Simulation summary

HSE06 on r2SCAN geometries predicts that the O atom (of those within 4 Å) whose 1s level changes most at interstitial H (charge -1) in amorphous InGaZnO$_4$ generated with a cooling rate of 3 K/ps (remark: such values missed their lab check; a learned potential made the glass; most sites include a lasting rearrangement of the glass; most sites probably have a lower form) has an average magnitude of C_Q = e²qQ/h for ¹⁷O across 28 sites of 4.02 MHz, a min abs(C_Q) of ¹⁷O over 28 sites of 2.10 MHz, a highest absolute value of C_Q(¹⁷O) across 28 sites of 6.24 MHz, a 1σ spread in the magnitude of C_Q(¹⁷O) across 28 sites of 1.15 MHz, a ¹⁷O C_Q magnitude (mean of the 3 sites with 2 Ga and 1 Zn neighbors) of 4.51 MHz and a size of the quadrupole coupling C_Q of ¹⁷O (mean over the 5 sites where it's bonded to 2 In, 1 Ga and 1 Zn) of 3.55 MHz.